We ran DFT-PBEsol on MgVCl6 (space group R-3) and found that its crystal density is 2.811 g cm⁻³, its mean NN distance is 2.322 Å, its a-axis lattice constant is 6.018 Å, its c-axis lattice parameter is 16.27 Å and its mean V-site bond distance (CN = 6) is 2.296 Å.
We ran PET-OMat-S (machine-learned potential) on strontium thioaluminate (space group I422) and found that its lowest Γ-point phonon frequency excluding acoustic modes (imaginary reported as negative) is 57.51 cm-1.
When CsAg2ScP2O8 (space group P-3m1) (lattice fixed to that of CsK2ScP2O8) is calculated with hybrid DFT (HSE06), the calculated band gap is 3.85 eV.
When Sr2HfSe4 (space group Pbam) (on the lattice of Sr2HfS4) is calculated with r2SCAN+D3(BJ) (remark: doubtful), the average electronic part of the relative permittivity is 6.777 and the polarization-averaged long-wavelength refractive index is 2.603.
When nickel carbodiimide (space group Cmcm) is calculated with HSE12s, the maximum local spin moment is 1.659 μ_B.
When MnP-type PdSi (space group Pnma) (-3% biaxial strain in the (001) plane, other dimensions held) is calculated with optB88-vdW, the density of electronic states g(E) within roughly 0.2 eV on either side of the Fermi level is 0.274 states/eV per atom, the strain-induced change in total energy is 27.78 meV/atom and the average in-plane stress (tensile positive) is -10.48 GPa.
When Sc2ZnSi2 (space group P4/mbm) is calculated with DFT (r2SCAN), the electron-phonon resistivity at 300 K is 23.8 μΩ-cm.
When Mg2NbPb (space group C2/m) is calculated with HISS, the calculated band gap is 0.00 eV.
We ran r2SCAN+rVV10 on Ta5Cr (space group C2/m) and found that its density of electronic states g(E) within roughly 0.2 eV on either side of the Fermi level is 1.131 states/eV per atom.
When Ca2SbI (space group R-3m) is calculated with revTPSS, the atomic volume is 34.6 Å³/atom.
When InVSe2 (space group P-6m2) is calculated with hybrid DFT (HSE06), the density of electronic states g(E) within roughly 0.2 eV on either side of the Fermi level is 0.392 states/eV per atom, the Fermi velocity averaged over the Fermi surface is 4.615 10⁵ m/s, the Voigt–Reuss–Hill shear modulus is 27.83 GPa, the E_VRH is 70.75 GPa, the stiffness matrix element C11 is 129.2 GPa and the stiffness matrix element C12 is 39.63 GPa.
We ran hybrid DFT (HSE06) on Rb4SnP2 (space group R-3m) and found that its formation enthalpy is -0.09 eV per atom.
When SrZn2InGa (space group I4mm) is calculated with r2SCAN-L, the calculated band gap is 0.00 eV.
When NbW4Mo (space group C2/m) (-1.5% strain applied along the [010] axis) is calculated with vdW-DF2, the calculated band gap is 0.00 eV.
When Sc2SnSb (space group R-3m) (lattice fixed to that of Sc2SnAs) is calculated with mBEEF, the density of electronic states g(E) within roughly 0.2 eV on either side of the Fermi level is 0.328 states/eV per atom and the Fermi velocity averaged over the Fermi surface is 6.609 10⁵ m/s.
We ran B1WC on Ra2LaSbO6 (space group R-3) (on the lattice of Ra2LaBiO6) and found that its calculated band gap is 4.80 eV.
We ran DFT-PBEsol on YHfNi4Ga2 (space group P-6m2) and found that its electron-phonon resistivity at 300 K is 22.0 μΩ-cm.
When MgTlBiCl6 (space group P312) (-1.2% (11-20) biaxial strain) is calculated with DFT (r2SCAN), the out-of-plane strain ε⊥ for the (11-20) orientation is 1.257 %.
When MgTi3N (space group Pm-3m) is calculated with DFT-PBEsol, the formation enthalpy is -0.81 eV per atom.
We ran HISS on bismuth antimonate (space group I4_1/a) and found that its me* is 0.67 m_e.
We ran hybrid DFT (HSE06) on Ag2ZnBr4 (space group I-4) and found that its formation enthalpy is -0.80 eV per atom.
When Hf3Sc3Ru4Ga2 (space group I4/mmm) is calculated with DFT-PBEsol, the polycrystalline longitudinal sound velocity is 5.030 km/s, the transverse wave speed cT in a polycrystalline solid is 2.779 km/s and the θD from elastic constants is 360.0 K.
We ran HISS+SOC on CsK2BiF6 (space group R3) (lattice fixed to that of CsRb2BiF6) and found that its calculated minimum direct energy gap is 6.304 eV.
When Th2P2Se (space group P-3m1) is calculated with DFT-PBEsol, the stiffness matrix element C44 is 51.40 GPa, the VRH Poisson's ratio is 0.364, the polycrystalline longitudinal sound velocity is 3.936 km/s, the transverse wave speed cT in a polycrystalline solid is 1.818 km/s and the θD from elastic constants is 208.4 K.